Computed values

When Ir4SiGe in P21/c (2 + 2 superlattice) is calculated with r²SCAN, the mean atomic volume is 14 Å³/atom.
When Au₂InSn in No. 164 (2 + 2 superlattice) is calculated with PET-OMAD-S (machine-learned potential), the mean atomic volume is 22 Å³/atom.
When TaCoMo in No. 74 (1 + 1 superlattice) is calculated with MS-B86bl (remark: doubtful: it includes the strain energy of another functional's geometry), the E_f is 0.0 eV/atom.
We ran EAM (force field) on TaCoNiAl in No. 216 (1 + 1 superlattice) and found that its GH is 22.52 GPa, its E_VRH is 63.93 GPa, its frequency of the highest optical mode at Γ in the computed cell is 275.5 cm-1, its ν (Hill average) is 0.419, its polycrystalline longitudinal sound velocity is 4.053 km s⁻¹ and its transverse acoustic velocity vT in polycrystalline form is 1.512 km s⁻¹.
When Fe₂CoNi₄W in No. 123 (1 + 1 superlattice) is calculated with optB86b-vdW+SOC, the D(E) averaged from about 0.4 eV below to about 0.4 eV above EF is 0.957 states/eV per atom, the largest local spin magnetic moment μ_spin is 2.578 μB and the largest single-atom μ_orb (magnitude) is 0.083 μB.
We ran r²SCAN on CaCuAuSn₂ in No. 10 (1 + 1 superlattice) and found that its E_f is -0.4 eV/atom.
We ran HSE on YCo₂Ge in No. 63 and found that its calculated VBM–CBM gap is 0.0 eV.
When Ti₄Cu₃Ni₃ in No. 67 (2 + 2 superlattice) is calculated with EAM (force field) (remark: doubtful: it relaxed to a cell whose proportions differ from the given one's by over 8%), the incompressibility is 119 GPa.
When HfZrNb₂ in No. 35 is calculated with PET-OMat-S (machine-learned potential), the mean atomic volume is 20 Å³/atom.
We ran DFT-LDA on a sheet of ZnSnO3 and found that its E_f is -1.6 eV/atom.
When Ba₂CuAs in No. 225 is calculated with AM05, the hole effective mass (harmonic mean over directions) is 0.295 m0.
We ran r2SCAN-L on Y₅B in No. 166 and found that its D(E) averaged from about 0.4 eV below to about 0.4 eV above EF is 1.551 states/eV per atom.